First-principles data

Ca-Zr co-doped wurtzite GaN with 8.33% Ca and 8.33% Zr on the cation sites, (0001) film, 0% biaxial strain, one Ga<sub>40</sub>Ca<sub>4</sub>Zr<sub>4</sub>N<sub>48</sub> SQS, single-domain by DFT (LDA) (remark: not checked against measurements) -> elastic constant C<sub>11</sub> 298 GPa, elastic constant C<sub>12</sub> 137 GPa, elastic constant C<sub>13</sub> 113 GPa, elastic constant C<sub>33</sub> 297 GPa, elastic constant C<sub>44</sub> 77 GPa
monoclinic ordered Hf<sub>0.5</sub>Zr<sub>0.5</sub>O<sub>2</sub> [Pc], Pt-for-Hf substitution, total magnetization (μB): 0 for q = 0, 1 for q = -1 by HISS (remark: the host also self-traps holes; such values missed their lab check) -> photoluminescence linewidth at 0 K for recombination of a valence-band hole with the defect in charge state -1 0.50 eV
fluorinated wurtzite ZnO(10-10) with 11.9 F/nm², reaction Zn* + F* + CH3OH(g) → Zn(OCH3)* + HF(g) at a top Zn atom (originally bonded to 4 F and 1 O), 1.34 nm² surface cell by HSE06-D3(BJ)//r2SCAN+rVV10 (remark: not checked against measurements; the surface is metastable, as it has a lower form) -> reaction energy of ligand uptake -0.06 eV
Si(NCO)<sub>4</sub> adsorbed on hydroxylated α-Al<sub>2</sub>O<sub>3</sub>(0001) with 15.3 × 10¹⁴ bridging OH per cm², adsorbed without dissociation, 0.73/nm² by RPBE-D3//r2SCAN+rVV10 (remark: not checked against measurements) -> adsorption energy E<sub>ads</sub> (negative = exothermic) -0.94 eV
vacuum-separated ZrO<sub>2</sub> (001) slab containing 8 cation planes and constructed from the tetragonal structure (space group P42/nmc), reference cell for hkl: 3.6 × 3.6 × 5.2 Å, adsorbate loading per face: 2 H<sub>2</sub>O per 26 Å² by r2SCAN+rVV10 (remark: not checked against measurements; it may have no barrier to the lower form; only metastable) -> mean Bader charge of the cations in cation layer 1, counted inward from the surface and averaged over the two faces 2.71 e, mean Bader charge of the cations in cation layer 2, counted inward from the surface and averaged over the two faces 2.69 e, mean Bader charge of the cations in cation layer 3, counted inward from the surface and averaged over the two faces 2.69 e, mean Bader charge of the cations in cation layer 4, counted inward from the surface and averaged over the two faces 2.69 e
reaction Ru(PhEt)(chd)* → Ru(chd)* + PhEt* on Ru(0001) precovered with 1.3 PhEt per nm², 1.59 nm² cell, PhEt: ethylbenzene, chd: 1,3-cyclohexadiene by harmonic transition-state theory on optB88-vdW//rev-vdW-DF2 (remark: the same calculation in rev-vdW-DF2 missed its lab check on clean surfaces' barriers; any barrier to entering the layer is left out; the saddle is mainly another motion than the bond's breaking; may be too fast, as any rise to the separated fragments isn't counted) -> log10(s<sub>r</sub>) at 300 °C, with s<sub>r</sub> the reactive sticking coefficient without blocking by the layer -1.2
α-MoSi<sub>2</sub>, Hf-for-Mo substitution by DFT-PBEsol (remark: not checked against measurements) -> change in defect formation energy at -1.5% volumetric strain under hydrostatic deformation 136 meV, change in defect formation energy at +1.5% volumetric strain under hydrostatic deformation -135 meV, formation energy shift under -2% in-plane biaxial strain on (001) 166 meV, formation energy shift under +2% in-plane biaxial strain on (001) -189 meV, formation energy relative to the unstrained crystal at -1% strain under [100] uniaxial stress 17 meV, formation energy relative to the unstrained crystal at +1% strain under [100] uniaxial stress -47 meV
clean Mo(110) vs. amorphous SiO<sub>2</sub> with 4.1 OH/nm², initial uptake of MoOCl4 with no inhibitor, precursor supplied at 10 Pa by transition-state theory on optB88-vdW//r2SCAN+rVV10 (no better than guessing on published processes) (remark: r2SCAN+rVV10 missed its lab check on sticking probabilities; first steps on ideal surfaces, not a film's selectivity; one patch of a glass that a learned potential made; the slab has a lower form; this approach missed its lab check on selectivity; uptake on Mo(110) may be too high) -> lg of the substrate-to-substrate uptake rate ratio, Mo(110) divided by SiO<sub>2</sub>, T = 250 °C 1.1, lg of the substrate-to-substrate uptake rate ratio, Mo(110) divided by SiO<sub>2</sub>, T = 400 °C 1.9, lg of the substrate-to-substrate uptake rate ratio, Mo(110) divided by SiO<sub>2</sub>, T = 550 °C 2.4
the gas-phase protolysis Al(C2H5)3 + N2H4 → Al(NH2NH)(C2H5)2 + C2H6 by transition-state theory with Eckart tunneling on ωB97M-V//ωB97X-D3(BJ) (remark: this method missed its lab check on rates) -> log10 P<sub>rxn</sub> (per collision, T = 100 °C, high-pressure limit) -7.2, log10 P<sub>rxn</sub> (per collision, T = 200 °C, high-pressure limit) -6.9, log10 P<sub>rxn</sub> (per collision, T = 300 °C, high-pressure limit) -6.6, log10 P<sub>rxn</sub> (per collision, T = 400 °C, high-pressure limit) -6.4
aqueous-phase [Zn(CH<sub>2</sub>N<sub>5</sub>)<sub>2</sub>(H<sub>2</sub>O)<sub>4</sub>], octahedral, singlet, ligand bound by 2 ring N; ligand, in any protonation state: 5-aminotetrazolate by ωB97M-V/SMD//B3LYP-D4 with no outer waters -> IAO partial charge of Zn 1.54 e, mean intrinsic atomic orbital charge per 5-aminotetrazolate ligand -0.81 e, IAO group charge averaged over the water ligands 0.02 e, IAO charge on the most positive H 0.427 e
low-density amorphous InGaZnO<sub>4</sub> (4.75 g/cm³), Ga atom (bonded to 4 O; 3.95 Å from the defect) at interstitial H (charge -1; as a hydroxyl; nearest metals Zn at 2.5 Å, Zn at 2.5 Å, Zn at 3.2 Å, Ga at 3.6 Å and In at 3.6 Å) by DFT (r2SCAN) (remark: such values missed their lab check; a learned potential made the glass; metals trap two of the electrons, and in HSE06 such forms are almost never as stable as charge +1) -> ⁷¹Ga NMR quadrupolar coupling parameter C_Q 28.7 MHz, quadrupolar asymmetry 0.88
isolated neutral Sr–Tc diatomic system, lowest electronic state found, relative to the separated-atom limit by scalar-relativistic PBE0 (remark: not checked against measurements) -> energy relative to the separated atoms at R = 0.7 Å 801.6 eV, energy relative to the separated atoms at R = 0.8 Å 497.5 eV, energy relative to the separated atoms at R = 0.9 Å 309.0 eV, energy relative to the separated atoms at R = 1 Å 192.2 eV, energy relative to the separated atoms at R = 1.1 Å 120.5 eV, energy relative to the separated atoms at R = 1.2 Å 76.06 eV